Relaxed structures from a DFT study of interstitial O near the interface of SiO2 on 4H-SiC(1-100)

They can include metastable forms and reference structures, such as a clean host or a free molecule. Learned potentials proposed many of the starting structures, and made any amorphous part.

A periodic cell (C80H4O70Si112), relaxed in r2SCAN:
266
Lattice="12.3112 0 0 0 10.0772 0 -0.1149 0.7693 25.09" pbc="T T T"
C 4.579 7.171 0.119
Si 4.429 5.268 0.158
C 7.721 6.968 0.168
C 1.475 7.191 0.228
H 3.019 10.015 0.173
Si 1.5 5.309 0.324
C 10.701 6.846 0.407
Si 10.848 4.901 0.491
Si 8.732 2.851 0.73
C 5.966 4.564 0.988
Si 6.139 7.735 1.033
Si 5.987 2.665 1.089
Si 3.003 2.765 1.126
Si 3.046 7.755 1.117
C 6.143 9.612 1.126
Si 0.071 2.657 1.188
C 0.147 4.53 1.239
C 3.02 4.662 1.194
Si 9.19 7.608 1.207
Si 12.246 7.717 1.188
C 9.17 9.543 1.179
C 3.031 9.611 1.195
C 12.199 9.637 1.212
C 9.908 3.741 1.667
C 7.548 2.063 1.946
Si 4.582 0.174 2.011
Si 7.644 0.156 2.034
C 4.512 2.071 1.996
Si 1.495 0.164 2.055
Si 10.663 0.251 2.073
C 1.559 2.044 2.064
C 10.816 2.352 2.134
Si 6.145 5.199 2.819
C 6.169 7.092 2.831
C 9.258 6.975 2.946
C 3.076 7.122 2.909
Si 9.346 5.019 3.03
Si 0.052 5.186 3.008
Si 3.08 5.233 2.954
C 0.01 7.086 2.956
Si 7.685 2.675 3.746
Si 1.555 2.685 3.844
Si 4.6 2.689 3.789
C 4.634 4.581 3.788
C 7.684 4.553 3.762
Si 1.544 7.733 3.832
Si 4.628 7.731 3.773
Si 7.703 7.685 3.784
Si 10.776 7.71 3.829
C 1.523 9.616 3.832
C 4.616 9.619 3.794
C 7.695 9.6 3.808
C 10.748 9.635 3.831
Si 10.832 2.725 3.931
C 1.578 4.576 3.885
C 10.869 4.593 3.99
Si -0.006 0.168 4.731
Si 3.076 0.168 4.701
Si 6.153 0.161 4.687
Si 9.221 0.178 4.718
C 3.088 2.063 4.713
C 6.156 2.055 4.656
C 9.229 2.077 4.694
C 0.035 2.055 4.765
Si 4.63 5.212 5.574
Si 7.698 5.208 5.566
C 1.543 7.11 5.617
C 4.627 7.109 5.564
C 7.699 7.103 5.574
C 10.782 7.132 5.627
Si 1.553 5.216 5.651
Si 10.809 5.245 5.689
Si 6.164 2.69 6.437
Si 0.012 2.701 6.523
Si 3.084 2.695 6.482
Si 9.233 2.703 6.483
C 3.103 4.586 6.509
C 6.161 4.579 6.454
C 9.237 4.594 6.494
Si 0.004 7.744 6.518
Si 3.091 7.732 6.485
Si 6.164 7.733 6.462
Si 9.234 7.744 6.489
C -0.002 9.625 6.506
C 3.077 9.62 6.481
C 6.16 9.621 6.468
C 9.233 9.631 6.494
C 0.019 4.593 6.563
C 4.632 2.069 7.326
C 1.543 2.074 7.382
C 7.692 2.075 7.351
C 10.775 2.086 7.399
Si 1.539 10.258 7.38
Si 4.622 10.251 7.35
Si 7.696 10.259 7.366
Si 10.773 10.263 7.393
Si 6.156 5.218 8.23
C 6.173 7.111 8.237
Si -0.004 5.225 8.322
Si 3.093 5.218 8.294
Si 9.232 5.227 8.274
C -0.006 7.118 8.304
C 3.092 7.113 8.274
C 9.236 7.121 8.268
Si 1.526 2.697 9.146
Si 4.63 2.701 9.082
Si 7.69 2.706 9.124
C 7.682 4.593 9.107
Si 4.652 7.729 9.142
C 4.627 9.613 9.12
C 7.704 9.633 9.142
Si 10.776 2.715 9.191
C 1.534 4.587 9.177
C 4.645 4.591 9.174
C 10.754 4.607 9.226
Si 1.545 7.743 9.163
Si 7.701 7.747 9.15
Si 10.756 7.749 9.189
C 1.532 9.629 9.159
C 10.778 9.638 9.173
C 3.092 2.047 9.924
C 6.14 2.07 9.968
C 9.221 2.082 10.027
Si 3.093 10.227 10.01
Si 6.155 10.264 9.997
Si 9.24 10.275 10.045
C 0.013 2.1 10.111
Si 0.001 10.272 10.079
Si 1.518 5.238 10.936
Si 7.67 5.237 10.855
C 1.547 7.129 10.943
C 4.69 7.115 10.931
C 7.704 7.136 10.938
Si 4.678 5.222 10.99
Si 10.742 5.262 11.032
C 10.735 7.154 11
Si 3.07 2.705 11.621
Si 6.094 2.68 11.723
Si 9.232 2.693 11.801
C 3.067 4.592 11.76
C 9.143 4.57 11.791
Si 3.138 7.701 11.783
Si -0.006 7.768 11.815
Si 6.197 7.805 11.83
C 3.101 9.573 11.794
C 6.161 9.679 11.765
C 9.242 9.698 11.835
Si 0.01 2.761 11.928
C 6.231 4.553 11.87
C -0.018 4.655 11.935
Si 9.198 7.822 11.879
C 0 9.631 11.872
C 1.637 2.057 12.644
C 4.544 2.094 12.608
C 7.629 2.122 12.641
C 10.76 2.095 12.715
Si 1.586 10.232 12.667
Si 4.615 10.28 12.66
Si 7.672 10.335 12.673
Si 10.783 10.3 12.781
O 8.714 4.949 13.164
O 3.312 6.931 13.239
O -0.05 7.112 13.32
Si 7.17 4.453 13.542
Si 3.014 5.341 13.465
O 6.4 7.494 13.459
O 8.991 7.568 13.512
Si 0.101 5.512 13.62
H 10.691 2.479 13.742
O 7.33 2.837 13.897
O 2.142 2.519 13.951
Si 3.785 2.778 14.14
H 4.646 9.818 14.064
O 1.583 5.256 14.204
O 1.708 9.725 14.193
O 7.628 9.727 14.188
O 4.022 4.407 14.344
Si 7.668 8.097 14.333
O 10.833 9.844 14.353
O 11.384 5.085 14.789
O 6.653 5.122 14.887
O 4.203 2.099 15.52
Si 1.746 9.039 15.645
O 2.785 7.789 15.722
O 7.642 7.83 15.927
Si 11.182 9.445 15.887
O 0.23 8.556 15.969
Si 11.29 4.716 16.361
Si 6.079 5.202 16.396
O 5.05 6.458 16.443
O 10.951 3.136 16.486
O 9.946 8.708 16.581
O 2.264 10.176 16.689
O 11.486 0.657 16.793
Si 3.956 7.567 16.83
Si 4.159 2.877 16.943
O 5.437 3.84 16.991
O 10.071 5.518 17.035
O 2.895 3.874 17.106
O 0.4 4.965 17.136
O 4.58 9.067 17.133
Si 8.495 8.406 17.219
O 7.369 5.335 17.312
Si 11.626 2.066 17.496
Si 3.525 10.202 17.714
O 0.859 2.463 17.762
Si 1.473 3.961 17.851
O 7.776 9.717 17.902
O 4.129 1.612 17.965
Si 8.774 5.611 18.003
O 3.181 7.128 18.191
O 8.673 7.218 18.337
O 10.927 2.134 18.945
O 3.013 9.639 19.146
O 8.906 4.459 19.152
O 1.73 4.385 19.387
Si 7.946 10.313 19.436
Si 3.21 8.067 19.516
O 7.819 1.895 19.675
O 9.482 9.842 19.692
O 4.693 7.904 20.106
Si 8.461 3.338 20.271
O 11.631 8.214 20.319
O 1.992 7.61 20.439
O 6.866 9.503 20.378
Si 11.148 2.196 20.552
Si 10.59 9.395 20.775
Si 1.096 4.37 20.874
O 6.941 6.853 20.876
Si 6.033 8.203 20.938
O 0.071 3.127 21.002
O 11.407 0.688 21.104
O 9.768 2.847 21.105
O 0.289 5.774 21.076
Si 0.525 7.381 21.059
O 7.567 4.263 21.314
O 2.318 4.13 21.945
Si 7.514 5.774 21.95
O 9.668 8.859 21.98
O 8.995 6.333 22.411
O 5.507 8.374 22.457
O 0.553 7.961 22.555
Si 9.341 7.77 23.093
O 2.924 8.905 23.064
O 6.582 5.922 23.285
Si 2.637 4.489 23.488
Si 1.399 8.794 23.631
Si 4.463 8.896 23.561
O 3.967 5.415 23.745
O 0.82 10.327 23.714
O 4.922 10.469 23.712
O 7.62 0.849 23.843
O 1.373 5.42 23.918
O 10.528 10.733 23.893
O 8.054 8.322 23.964
O 10.647 7.783 24.059
H 10.654 5.252 24.174
Si 6.14 1.076 24.523
Si 9.082 1.001 24.576
Si 11.986 1.011 24.579
O 2.785 3.247 24.57
O 5.898 2.689 24.698
O -0.114 2.633 24.8
O 9.252 2.588 24.775
O 8.158 4.774 24.769
Si 7.078 5.949 24.846

A periodic cell (C80H4O70Si112, net moment 2 μB), relaxed in r2SCAN:
266
Lattice="12.3112 0 0 0 10.0772 0 -0.1149 0.7693 25.09" pbc="T T T"
C 4.643 7.229 0.144
Si 7.646 5.224 0.195
Si 4.541 5.306 0.154
C 7.814 7.138 0.21
H 3.06 10.074 0.181
Si 10.76 5.184 0.334
Si 1.499 5.335 0.321
C 1.508 7.228 0.252
C 10.757 7.089 0.367
Si 6.114 2.742 1.145
Si 3.044 2.826 1.136
C 6.094 4.628 1.059
C 9.175 4.601 1.147
Si 3.082 7.808 1.137
Si 6.172 7.834 1.089
Si 0.004 2.703 1.168
Si 9.202 2.754 1.24
C 0.001 4.594 1.184
C 3.055 4.72 1.193
Si 0.002 7.825 1.213
C 3.067 9.676 1.205
C 6.191 9.708 1.164
C 9.22 9.722 1.184
C 12.255 9.694 1.199
Si 9.235 7.852 1.256
Si 4.612 0.253 2.033
C 1.545 2.136 2.048
C 4.572 2.149 2.018
Si 1.521 0.244 2.052
Si 7.682 0.246 2.1
Si 10.748 0.247 2.109
C 7.652 2.138 2.08
C 10.764 2.137 2.085
Si 6.124 5.26 2.883
Si 9.2 5.259 2.93
C 3.074 7.181 2.925
C 6.167 7.162 2.869
Si -0.014 5.246 2.959
Si 3.064 5.292 2.955
C -0.011 7.148 2.957
C 9.226 7.159 2.967
Si 1.529 2.749 3.831
Si 7.668 2.75 3.842
Si 10.759 2.748 3.85
Si 4.588 2.751 3.811
C 1.527 4.639 3.85
C 4.602 4.641 3.816
C 7.661 4.639 3.81
C 10.744 4.637 3.831
Si 1.535 7.79 3.839
Si 4.616 7.795 3.801
Si 7.675 7.784 3.836
C 1.518 9.677 3.83
C 4.614 9.683 3.813
Si 10.77 7.782 3.863
C 7.687 9.669 3.854
C 10.755 9.668 3.863
Si -0.012 0.226 4.738
Si 3.064 0.224 4.713
Si 6.139 0.228 4.723
Si 9.22 0.224 4.749
C -0.013 2.122 4.724
C 3.06 2.119 4.712
C 6.129 2.12 4.703
C 9.216 2.12 4.728
Si 1.518 5.26 5.629
Si 4.601 5.261 5.596
Si 7.672 5.261 5.599
Si 10.75 5.26 5.614
C 1.526 7.155 5.615
C 4.611 7.158 5.582
C 7.681 7.153 5.601
C 10.761 7.152 5.623
Si -0.022 2.738 6.502
Si 3.055 2.736 6.488
Si 6.137 2.735 6.476
Si 9.221 2.738 6.508
C -0.03 4.628 6.51
C 3.064 4.626 6.504
C 6.133 4.623 6.475
C 9.216 4.627 6.492
Si -0.015 7.774 6.519
Si 3.07 7.773 6.498
Si 6.144 7.777 6.488
Si 9.221 7.776 6.506
C -0.017 9.662 6.509
C 3.06 9.662 6.489
C 6.144 9.664 6.49
C 9.226 9.664 6.514
C 4.6 2.105 7.34
C 1.509 2.107 7.372
C 7.676 2.108 7.367
C 10.761 2.116 7.409
Si 1.519 10.29 7.394
Si 4.601 10.287 7.371
Si 7.684 10.292 7.388
Si 10.764 10.295 7.413
Si 6.132 5.247 8.249
C 6.153 7.139 8.249
Si -0.039 5.249 8.3
Si 3.063 5.245 8.297
Si 9.218 5.251 8.278
C -0.024 7.142 8.297
C 3.07 7.14 8.278
C 9.223 7.144 8.274
Si 1.497 2.717 9.149
Si 4.602 2.723 9.099
Si 7.672 2.726 9.142
C 7.665 4.613 9.108
C 4.607 9.634 9.133
Si 10.76 2.733 9.204
C 1.5 4.607 9.164
C 4.616 4.611 9.177
C 10.735 4.624 9.224
Si 4.63 7.75 9.154
Si 1.524 7.762 9.173
Si 7.686 7.767 9.157
Si 10.744 7.768 9.194
C 1.512 9.649 9.169
C 7.692 9.653 9.155
C 10.768 9.657 9.188
C 3.063 2.063 9.931
C 6.117 2.083 9.974
C 9.205 2.097 10.038
Si 3.071 10.242 10.028
Si 6.139 10.278 10.012
C -0.007 2.112 10.122
Si -0.013 10.285 10.106
Si 9.227 10.291 10.066
Si 1.491 5.245 10.939
Si 7.653 5.244 10.86
C 1.527 7.137 10.947
C 4.67 7.121 10.931
C 7.691 7.144 10.928
Si 4.653 5.227 10.997
Si 10.725 5.268 11.038
C 10.725 7.16 10.991
Si 3.043 2.707 11.637
Si 6.07 2.675 11.736
Si 9.216 2.689 11.819
C 3.041 4.595 11.763
C 9.123 4.569 11.798
Si 3.121 7.704 11.791
Si -0.025 7.77 11.828
Si 6.182 7.805 11.824
C 3.085 9.576 11.805
C 6.147 9.679 11.774
C 9.233 9.701 11.85
Si -0.012 2.76 11.945
C 6.212 4.549 11.861
C -0.039 4.655 11.939
Si 9.19 7.825 11.863
C -0.01 9.632 11.901
C 4.517 2.093 12.621
C 1.612 2.05 12.663
C 7.608 2.106 12.654
C 10.741 2.09 12.736
Si 1.58 10.22 12.714
Si 4.601 10.278 12.674
Si 7.659 10.312 12.704
Si 10.772 10.293 12.824
O 8.688 4.936 13.17
O 3.298 6.928 13.239
O 12.224 7.103 13.323
O 6.394 7.456 13.432
Si 7.14 4.442 13.535
Si 2.993 5.339 13.477
O 9 7.533 13.476
Si 0.074 5.506 13.636
H 10.679 2.481 13.763
O 7.303 2.828 13.897
O 2.107 2.531 13.96
H 4.643 9.807 14.073
Si 3.75 2.765 14.166
O 1.56 5.264 14.205
O 1.762 9.701 14.236
O 7.622 9.658 14.2
Si 7.674 8.021 14.316
O 3.983 4.392 14.358
O 10.842 9.826 14.391
O 6.558 5.103 14.84
O 11.374 5.054 14.8
O 4.142 2.035 15.522
O 2.811 7.693 15.748
Si 1.785 8.957 15.676
O 7.672 7.619 15.865
O 0.262 8.472 15.936
Si 11.184 9.316 15.909
O 11.102 2.933 16.306
Si 11.333 4.539 16.342
Si 6.083 5.093 16.388
O 5.057 6.344 16.512
O 9.986 8.448 16.508
O 2.291 10.034 16.783
O 5.462 3.715 16.947
Si 3.972 7.462 16.875
O 11.426 10.542 16.92
Si 4.18 2.769 16.974
O 0.436 4.8 17.125
O 10.104 5.211 17.103
O 2.943 3.785 17.199
O 7.431 5.157 17.196
Si 8.545 8.119 17.18
O 4.62 8.951 17.154
Si 11.674 1.938 17.457
O 0.931 2.284 17.7
O 7.77 9.391 17.818
Si 3.587 10.078 17.774
Si 1.486 3.8 17.878
O 4.179 1.494 17.972
Si 8.775 5.327 18.031
O 3.199 7.044 18.245
O 8.714 6.952 18.312
O 10.992 2.246 18.876
O 8.773 4.199 19.165
O 3.167 9.521 19.241
Si 8.031 10.026 19.315
O 8.002 1.547 19.392
O 1.661 4.21 19.43
O 9.586 9.505 19.495
Si 3.302 7.937 19.598
O 4.774 7.664 20.197
Si 8.281 3.104 20.347
O 6.997 9.216 20.347
O 11.664 8.074 20.406
Si 11.108 2.129 20.49
O 2.061 7.537 20.531
O 6.674 2.86 20.663
Si 10.658 9.334 20.665
Si 1.065 4.257 20.929
O 11.542 10.675 20.859
Si 6.109 8.035 21.029
O 9.659 2.474 21.064
O -0.032 3.086 21.103
Si 0.584 7.293 21.129
O 0.342 5.697 21.155
O 6.977 6.693 21.274
O 8.188 4.33 21.591
O 2.325 4.061 21.987
O 9.693 9.156 21.97
Si 7.916 5.739 22.195
O 9.303 6.606 22.438
O 5.526 8.401 22.506
O 0.601 7.902 22.629
Si 9.383 8.071 23.072
O 2.951 8.986 23.12
Si 2.717 4.504 23.487
Si 1.419 8.827 23.643
Si 4.502 8.969 23.585
O 4.072 5.429 23.75
O 7.341 5.591 23.735
O 0.785 10.344 23.69
O 4.971 10.537 23.753
O 7.662 0.969 23.869
O 10.519 0.956 23.895
O 1.459 5.452 23.924
H 10.716 5.544 24.014
O 8.023 8.386 23.979
O 10.625 8.305 24.121
Si 6.181 1.175 24.544
Si 12.008 1.096 24.56
Si 9.089 1.286 24.586
O 2.858 3.282 24.593
O -0.061 2.711 24.782
O 5.964 2.78 24.759
O 9.096 2.901 24.828

A periodic cell (C80H4O70Si112, charge -2), relaxed in r2SCAN:
266
Lattice="12.3112 0 0 0 10.0772 0 -0.1149 0.7693 25.09" pbc="T T T"
Si 4.541 5.32 0.15
C 4.628 7.24 0.147
Si 7.662 5.264 0.192
H 3.059 10.081 0.183
Si 10.768 5.234 0.335
Si 1.499 5.349 0.327
C 1.51 7.241 0.258
C 7.783 7.177 0.253
C 10.763 7.134 0.402
Si 3.045 2.838 1.142
Si 6.116 2.761 1.138
C 6.098 4.644 1.052
Si 3.083 7.816 1.125
Si 6.176 7.84 1.063
Si 0.006 2.72 1.171
Si 9.207 2.783 1.24
C 0.002 4.608 1.189
C 9.184 4.628 1.153
C 3.055 4.73 1.197
Si -0.003 7.824 1.207
Si 9.235 7.842 1.234
C 3.066 9.687 1.208
C 6.184 9.725 1.155
C 9.219 9.737 1.181
C 12.259 9.703 1.202
Si 1.52 0.253 2.048
Si 4.618 0.264 2.021
C 4.573 2.163 2.022
Si 7.684 0.256 2.081
Si 10.744 0.254 2.097
C 1.546 2.147 2.055
C 10.766 2.149 2.087
C 7.653 2.154 2.077
Si 6.126 5.274 2.871
Si 9.205 5.276 2.927
C 3.075 7.191 2.926
C 6.161 7.175 2.869
Si -0.011 5.258 2.958
Si 3.066 5.303 2.953
C -0.003 7.158 2.966
C 9.229 7.172 2.979
Si 1.531 2.758 3.831
Si 4.589 2.76 3.807
Si 7.667 2.761 3.833
Si 10.761 2.758 3.845
C 7.662 4.649 3.809
C 10.748 4.645 3.836
C 4.604 4.651 3.816
Si 1.536 7.796 3.833
Si 4.62 7.803 3.791
Si 7.678 7.79 3.82
C 1.52 9.685 3.833
C 4.613 9.692 3.812
C 7.685 9.679 3.849
C 1.53 4.647 3.854
Si 10.769 7.787 3.852
C 10.756 9.677 3.862
Si -0.013 0.232 4.731
Si 3.066 0.231 4.706
Si 6.142 0.234 4.712
Si 9.22 0.23 4.737
C -0.012 2.129 4.727
C 3.062 2.127 4.715
C 6.13 2.128 4.703
C 9.216 2.128 4.727
Si 1.52 5.267 5.626
Si 4.602 5.268 5.59
Si 7.672 5.268 5.59
Si 10.753 5.268 5.609
C 1.528 7.162 5.619
C 4.61 7.165 5.582
C 7.68 7.162 5.599
C 10.764 7.159 5.624
Si -0.021 2.744 6.498
Si 3.056 2.741 6.484
Si 6.137 2.741 6.469
Si 9.22 2.743 6.5
C -0.029 4.633 6.513
C 3.066 4.632 6.506
C 6.133 4.628 6.474
C 9.217 4.633 6.491
Si -0.014 7.779 6.513
Si 3.072 7.778 6.494
Si 6.145 7.782 6.48
Si 9.221 7.781 6.496
C -0.016 9.668 6.509
C 3.06 9.667 6.49
C 6.144 9.67 6.488
C 9.226 9.67 6.511
C 4.6 2.109 7.34
C 1.51 2.111 7.375
C 7.676 2.112 7.365
C 10.761 2.121 7.408
Si 1.52 10.293 7.389
Si 4.602 10.291 7.365
Si 7.684 10.295 7.38
Si 10.764 10.298 7.406
Si 6.131 5.25 8.243
C 6.152 7.143 8.247
Si 3.063 5.248 8.293
Si -0.039 5.252 8.296
Si 9.218 5.254 8.271
C -0.023 7.145 8.296
C 3.07 7.143 8.28
C 9.224 7.148 8.269
Si 1.498 2.719 9.147
Si 4.601 2.725 9.096
Si 7.672 2.728 9.137
C 7.666 4.615 9.104
Si 4.63 7.752 9.149
Si 7.686 7.769 9.149
C 4.607 9.636 9.131
Si 10.759 2.735 9.201
C 1.499 4.609 9.165
C 4.616 4.613 9.176
C 10.735 4.626 9.223
Si 1.524 7.764 9.17
Si 10.745 7.77 9.186
C 1.512 9.651 9.171
C 7.693 9.655 9.152
C 10.768 9.66 9.186
C 3.063 2.064 9.934
C 6.116 2.083 9.972
C 9.205 2.098 10.036
Si 3.072 10.243 10.026
Si 6.14 10.278 10.007
C -0.008 2.113 10.122
Si -0.013 10.286 10.107
Si 9.228 10.293 10.062
Si 1.489 5.244 10.938
Si 7.653 5.243 10.854
C 1.526 7.136 10.948
C 4.67 7.12 10.928
C 7.691 7.143 10.92
Si 4.653 5.224 10.992
Si 10.723 5.267 11.035
C 10.727 7.16 10.984
Si 3.043 2.705 11.64
Si 6.069 2.671 11.732
Si 9.214 2.687 11.819
C 3.04 4.594 11.762
C 9.12 4.567 11.797
Si 3.123 7.703 11.789
Si -0.027 7.768 11.826
Si 6.184 7.804 11.817
C 3.086 9.574 11.806
C 6.147 9.678 11.769
C 9.235 9.701 11.846
Si -0.014 2.757 11.945
C 6.211 4.545 11.851
C -0.042 4.654 11.94
Si 9.192 7.825 11.851
C -0.009 9.63 11.905
C 4.516 2.092 12.626
C 7.608 2.1 12.648
C 1.61 2.046 12.663
C 10.739 2.087 12.738
Si 1.582 10.215 12.72
Si 4.603 10.276 12.672
Si 7.66 10.306 12.7
Si 10.772 10.288 12.832
O 8.679 4.933 13.168
O 3.299 6.924 13.236
O 12.215 7.1 13.321
O 6.4 7.452 13.42
Si 7.13 4.437 13.527
Si 2.988 5.336 13.475
O 9.008 7.527 13.46
Si 0.064 5.503 13.64
H 10.68 2.478 13.765
O 7.298 2.825 13.892
O 2.101 2.527 13.962
H 4.65 9.803 14.07
Si 3.744 2.76 14.178
O 1.555 5.268 14.199
O 7.627 9.645 14.193
O 1.774 9.694 14.241
Si 7.683 8.006 14.31
O 3.965 4.387 14.363
O 10.842 9.819 14.398
O 11.372 5.05 14.808
O 6.498 5.095 14.804
O 4.133 2.029 15.531
O 2.819 7.676 15.745
Si 1.796 8.945 15.686
O 7.687 7.571 15.839
O 0.267 8.471 15.934
Si 11.173 9.295 15.923
O 11.133 2.894 16.26
Si 11.341 4.503 16.348
Si 6.096 5.071 16.378
O 5.072 6.325 16.521
O 9.989 8.394 16.493
O 2.307 10.008 16.799
O 5.463 3.702 16.938
Si 3.98 7.438 16.88
O 11.395 10.517 16.942
Si 4.191 2.747 16.999
O 0.456 4.757 17.111
O 7.492 5.103 17.09
O 10.127 5.145 17.14
O 4.632 8.924 17.146
O 2.948 3.748 17.244
Si 8.545 8.057 17.184
Si 11.656 1.922 17.461
O 0.926 2.238 17.691
O 7.742 9.308 17.789
Si 3.61 10.045 17.792
Si 1.477 3.753 17.899
O 4.196 1.46 17.974
Si 8.767 5.247 18.05
O 3.194 7.02 18.237
O 8.705 6.88 18.294
O 10.978 2.312 18.85
O 8.697 4.141 19.167
O 7.966 1.476 19.313
O 3.2 9.477 19.252
Si 7.993 9.994 19.288
O 1.614 4.166 19.45
O 9.54 9.39 19.482
Si 3.306 7.888 19.612
O 4.759 7.57 20.218
O 6.962 9.136 20.31
O 11.638 8.064 20.434
Si 11.023 2.124 20.472
Si 8.155 3.14 20.483
O 2.03 7.51 20.503
Si 10.617 9.331 20.654
O 11.528 10.667 20.751
O 6.664 2.993 20.922
Si 1.006 4.229 20.95
Si 6.114 7.969 21.035
O 9.576 2.357 21.051
O 12.202 3.079 21.115
Si 0.56 7.282 21.136
O 0.318 5.686 21.163
O 6.997 6.649 21.303
O 8.585 4.46 21.602
O 2.272 4.036 22.006
O 9.697 9.256 21.998
Si 8.028 5.767 22.211
O 9.333 6.736 22.503
O 5.5 8.368 22.498
O 0.628 7.891 22.629
Si 9.395 8.193 23.135
O 2.945 9.005 23.123
Si 2.705 4.503 23.489
Si 1.414 8.833 23.646
Si 4.502 8.968 23.578
O 7.396 5.597 23.743
O 0.784 10.354 23.688
O 4.979 10.532 23.742
O 4.055 5.434 23.752
O 7.665 1.014 23.869
O 10.524 1.004 23.898
O 1.452 5.453 23.936
H 10.726 5.577 24.021
O 8.009 8.468 24
O 10.683 8.385 24.128
Si 6.18 1.196 24.522
Si 12.009 1.106 24.562
Si 9.089 1.316 24.584
O 2.854 3.286 24.603
O -0.044 2.722 24.791
O 5.943 2.795 24.762
O 9.102 2.929 24.834
